Formula; Space group; Functional; CIELAB lightness; CIELAB a*; b*; CIELAB chroma C*
tetragonal Mg₅Pt₃; I4/mcm; DFT (r2SCAN); 80; 4; 1; 4
monoclinic Zr₂CuGe₂; C2/m; DFT (r2SCAN); 76; 0.00; 3; 3
cubic NbV₄W; F4̄3m; DFT (r2SCAN); 84; -3; 4; 5
cubic CaRh₃C; Pm3̄m; DFT (r2SCAN); 82; -4; 6; 7
orthorhombic CuNi₃O₆; Cmmm; r2SCAN+U; 68; 2; 2; 3
tetragonal CrMnNi₂; I4̄m2; DFT (r2SCAN); 81; 1; -3; 3
Sc5Rh2; C2/c; DFT (r2SCAN); 75; 3; 7; 8
tetragonal BaIr₄Si₄; I4/m; DFT (r2SCAN); 76; -1; 6; 6
Y6SnP3S2; C2/m; DFT (r2SCAN); 59; 2; -7; 7
trigonal Sr₃CuFe₂O₉; P3̄m1; r2SCAN+U; 52; 5; -5; 7
cubic Co₇NiSi₁₆; Fm3̄m; DFT (r2SCAN); 59; -1; -13; 13
monoclinic NbNi₃Si₂; C2/m; DFT (r2SCAN); 76; 0.00; 1; 1
TiFeIr2; P4/mmm; DFT (r2SCAN); 81; -1; -1; 2
tetragonal Sc₄TiRh₅; P4/mmm; DFT (r2SCAN); 71; 7; 9; 11
hexagonal Sc₃Pt₂Zn₃; P6̄2m; DFT (r2SCAN); 81; -5; 5; 8
SrAlAs; Pnma; r2SCAN+rVV10; 70; -1; -2; 2
Sc3CSe2; Immm; DFT (r2SCAN); 64; -1; -1; 2
rhombohedral ScMo₆S₈; R3̄; DFT (r2SCAN); 72; 2; 2; 3
tetragonal BaAg₂In₆; P4/mmm; DFT (r2SCAN); 89; 0.00; -1; 1
tetragonal Ti₄WCo₅; P4/mmm; DFT (r2SCAN); 76; 2; -4; 4
Au2MnSn; P4/mmm; DFT (r2SCAN); 86; 2; 3; 3
trigonal Zr₁₀Sn₇; P3̄1m; DFT (r2SCAN); 73; 0.00; 2; 2
hexagonal Y₃PdAl₃Ge₂; P6̄2m; DFT (r2SCAN); 76; 5; -3; 6
tetragonal Ni₂IrInB; P4/mmm; DFT (r2SCAN); 77; -1; 12; 12